Calculated properties

CdTe (space group Pnma, #62) / DFT-LDA / calculated smallest direct gap: 0.693 eV; vs expt.: CdTe (F-43m): band gap 1.4 eV (298 K, direct)
ScAgSnS3 (space group Cmcm, #63), (010) surface plane, slab thickness = 6.8 Å / HISS / calculated smallest direct gap: 2.851 eV
Y2LuScO6 (space group P-6m2, #187) / r²SCAN+D3(BJ)-ATM / calculated smallest direct gap: 3.756 eV
Cu2CdGeSSe3 (space group Cm, #8) / GGA-PBEsol (remark: doubtful: the gap is so narrow that the bands may be crossed or inverted) / calculated smallest direct gap: 0.030 eV